First-principles data

r2SCAN run on FeRuSb in F-43m finished: ΔEf = -0.01 eV/atom
r2SCAN run on BCe2Rh6 in Fm-3m, without spin polarization finished: elastic shear modulus = 60 GPa, E = 162 GPa
r2SCAN+rVV10 run on As2CsMn2Na in P4/nmm finished: ΔEf = -0.67 eV/atom
r2SCAN run on ZnAl2Se4 in I-42m finished: net magnetization = 0.00 μB/atom
r2SCAN run on Rb2HgSn in Cmcm finished: ρ = 4.87 g/cc, signed distance to the hull of all other phases (positive above) = -10 meV atom⁻¹, cohesion energy = 1.63 eV/atom
r2SCAN run on Li7Ag5Se6 in C2 finished: net magnetization = 0.00 μB/atom
r2SCAN+U run on CrO5Si2 in Pmma finished: net magnetization = 0.00 μB/atom
PBE run on Er2Pd2In in P4/mbm finished: ΔEf = -0.88 eV/atom
r2SCAN+rVV10 run on KBr2F in P4/mmm finished: ρ = 3.41 g/cc, signed distance to the hull of all other phases (positive above) = 25 meV atom⁻¹, cohesion energy = 2.66 eV/atom
r2SCAN run on Co2HIrTa in Pmma finished: highest magnetic moment on any atom = 0.67 μB, net magnetization = 0.21 T, absolute value of the spin polarization at EF = 82 %, energy advantage of parallel spin alignment over the best alternative arrangement = 18.9 meV per magnetic atom
PBE run on Heusler Ag2InLa finished: net magnetization = 0.00 μB/atom
r2SCAN+rVV10 run on Br2CdXe2 in P-3m1 finished: ρ = 4.64 g/cc, signed distance to the hull of all other phases (positive above) = 12 meV atom⁻¹, cohesion energy = 1.54 eV/atom
HSE06 run on BaF8Sc2 in Cmmm finished: theoretical direct band gap = 8.55 eV
r2SCAN+D4 run on BrCl2P in Pnma finished: net magnetization = 0.00 μB/atom
r2SCAN+U run on Co2La2O5 in Ima2 finished: net magnetization = 0.00 μB/atom
r2SCAN run on Sr5Fe2O9 in I4/mmm finished: ρ = 5.29 g/cc, signed distance to the hull of all other phases (positive above) = 28 meV atom⁻¹, cohesion energy = 5.30 eV/atom, DOS(EF) = 0.07 per eV per atom
r2SCAN+U run on Co2O5Rb3 in Cm finished: ρ = 3.40 g/cc, signed distance to the hull of all other phases (positive above) = 54 meV atom⁻¹
r2SCAN run on Be2CoNi in R-3m (remark: the magnetic order is undecided) finished: highest magnetic moment on any atom = 0.24 μB, net magnetization = 0.00 T, absolute value of the spin polarization at EF = 0.0 %, energy advantage of parallel spin alignment over the best alternative arrangement = -1 meV per magnetic atom
r2SCAN0 run on Rb2NaBF6 in Fm-3m finished: ΔEf = -2.87 eV/atom
r2SCAN run on ZnAlPSe in Pbam finished: net magnetization = 0.00 μB/atom
r2SCAN+U run on SrTi2O4 in Cmcm finished: volume per atom = 11.8 Å³ per atom
r2SCAN run on GaGeMn2Ni2 in P-6m2 finished: volume per atom = 13.0 Å³ per atom
HSE06 run on Br2P4Si4Zn in R-3m finished: theoretical E_gap = 1.25 eV
r2SCAN run on LaPtSi in I41md finished: volume per atom = 22.2 Å³ per atom